Simulation summary

With r²SCAN+rVV10, we obtain for trichloro(cyclopentadienyl)hafnium adsorbed on hydroxylated monoclinic ZrO2(-111), with 4.5 bridging OH per nm² (1.33 nm² cell) (remark: includes a rearrangement of the surface) a closest Hf···O contact, Hf of the molecule to O of the surface of 2.11 Å, a closest Cl···Zr contact, Cl of the molecule to Zr of the surface of 2.78 Å, a closest Cl···H contact, Cl of the molecule to H of the surface of 1.97 Å, a relative lengthening of the molecule's most elongated Hf-Cl bond upon adsorption of 12 % and a net Bader charge on the adsorbed molecule of -0.10 e.
Calculations on HfCl4 adsorbed on amorphous Ta2O5 with 4.7 OH per nm² (1.27 nm² cell) with r²SCAN+rVV10 (remark: one patch of a glass that a learned potential made; the slab has a lower form) yield a closest Hf···O contact, Hf of the molecule to O of the surface of 2.13 Å, a closest Cl···Ta contact, Cl of the molecule to Ta of the surface of 2.62 Å, a closest Cl···H contact, Cl of the molecule to H of the surface of 2.24 Å, a relative lengthening of the molecule's most elongated Hf-Cl bond upon adsorption of 11 % and a net Bader charge on the adsorbed molecule of -0.06 e.
Calculations on tetrakis(dimethylamido)hafnium adsorbed on a full inhibitor layer of aniline (bound by aniline + OH* → C6H6N* + H2O; 2.7 per nm²), less one molecule per cell, on amorphous MoO3 with 4.1 OH/nm² (model of the native oxide on Mo) (in-plane cell area 1.46 nm²) with r²SCAN+rVV10 (remark: one patch of a glass that a learned potential made) yield a closest Hf···O contact, Hf of the molecule to O of the surface of 2.16 Å, a Hf height of the precursor above the pristine layer's top heavy atom of -1.0 Å and a net Bader charge on the adsorbed molecule of 0.89 e.
With r²SCAN+rVV10, we obtain for HfI4 adsorbed on a full inhibitor layer of (dimethylamino)trimethylsilane (bound by SiMe3(NMe2) + H* → SiC3H9* + C2H7N; 2.8 per nm²), less one molecule per cell, on amorphous SiO2 with 4.1 OH per nm² (1.45 nm² cell) (remark: one patch of a glass that a learned potential made; the slab has a lower form) a closest Hf···O contact, Hf of the molecule to O of the surface of 2.31 Å, a Hf height of the precursor above the pristine layer's top heavy atom of 0.0 Å and a net Bader charge on the adsorbed molecule of 0.05 e.
With r²SCAN+rVV10, we obtain for tetrakis(dimethylamido)hafnium adsorbed on amorphous HfO2 with 6.7 OH per nm² (1.19 nm² cell) (remark: includes a rearrangement of the surface; one patch of a glass that a learned potential made) a closest Hf···O contact, Hf of the molecule to O of the surface of 2.14 Å, a closest N···Hf contact, N of the molecule to Hf of the surface of 2.37 Å, a closest N···H contact, N of the molecule to H of the surface of 1.79 Å, a relative lengthening of the molecule's most elongated Hf-N bond upon adsorption of 14 % and a net Bader charge on the adsorbed molecule of 0.06 e.
Calculations on dichlorobis(cyclopentadienyl)hafnium adsorbed on OH-covered Cu2O(100) (5.6 bridging OH per nm²), a model for native Cu oxide (in-plane cell area 1.43 nm²) with r²SCAN+rVV10 yield a closest Hf···O contact, Hf of the molecule to O of the surface of 2.24 Å, a closest Cl···H contact, Cl of the molecule to H of the surface of 2.28 Å, a relative lengthening of the molecule's most elongated Hf-Cl bond upon adsorption of 10 % and a net Bader charge on the adsorbed molecule of 0.00 e.
With r²SCAN+rVV10, we obtain for HfCl4 adsorbed on Si(100)-(2×1), with one OH and one H on each dimer, and every OH on the same side of the row (1.18 nm² cell) a closest Hf···O contact, Hf of the molecule to O of the surface of 2.37 Å, a closest Cl···H contact, Cl of the molecule to H of the surface of 2.44 Å and a relative lengthening of the molecule's most elongated Hf-Cl bond upon adsorption of 5 %.